* TiCoNi₂Al₄ [P4/mmm], neutral V_Al, supercell of 32 atoms: r2SCAN meta-GGA mean outward relaxation of the nearest neighbours around the defect -0.066 Å, maximum change in position of a host atom 0.439 Å
* Hg₃Zn₃SeS₃Te₂ [Cm]: DFT (PBEsol) calculated electronic band gap 0.0 eV
* ZrSnS₄ [Imma]: DFT (PBEsol) harmonic average of the effective mass of holes over crystal directions 0.633 m_0
* Sr6AgCu [P-31c], Cd substituting for Ag, 1 in 4: DFT (PBEsol) density of states N(E) averaged over approximately E_F ± 0.4 eV 0.977 states/eV per atom
* Sc3CoAl3Sn2 [P31m], Cd substituting for Al, 1 in 9: r2SCAN+SOC density of states N(E) averaged over approximately E_F ± 0.4 eV 0.363 states/eV per atom
* InGa₂AlP₄(112̄0) slab [P3m1], slab thickness = 9.8 Å: HSE06 hybrid DFT calculated smallest direct gap 2.428 eV
* In₃NP₂ [P3m1], neutral V_N (site 2 of 2), 36-atom supercell, referenced to the pure elements: SevenNet-l3i5 (machine-learned potential) energy of formation 0.1 eV
* BaSc₂As₂ [I4/mmm]: DFT (PBEsol) density of states N(E) averaged over approximately E_F ± 0.2 eV 0.998 states/eV per atom
* TaMo₂S₃Se₃ [Cm]: HSE06+D3(BJ) calculated electronic band gap 0.0 eV
* SnZnO₂(010) slab [Pm], slab thickness = 5.1 Å: DFT (PBEsol) electron affinity χ 3.7 eV
* CaNbIr₂Zn [F222]: DFT (PBEsol) calculated electronic band gap 0.0 eV
* CoNi2Al2, (001) film, about 7 Å thick (on the ordered crystal's own axes), with Cu for the outermost Ni: DFT (PBEsol) E_vac − E_F 4.6 eV
* L12 TiPd₃, Pt_Ti, site fraction 1/8: LAK (remark: doubtful: the average over energy may be far from the value at the Fermi level itself, and can even change the other way) density of states N(E) averaged over approximately E_F ± 0.4 eV 0.428 states/eV per atom
* Ti4TaCo5 [P4/mmm]: r2SCAN meta-GGA density of states N(E) averaged over approximately E_F ± 0.2 eV 0.576 states/eV per atom, spin polarization near E_F 68.76 %, max. atomic spin moment m_s 1.541 μB
* MnAg₃S₄(100) slab [I4̄2m], slab thickness = 8.4 Å: HSE06 hybrid DFT calculated electronic band gap 0.0 eV
* Y₄Cd₂MgZnAs₄O₄ [I4̄2m]: r2SCAN meta-GGA heat of formation -2.0 eV atom⁻¹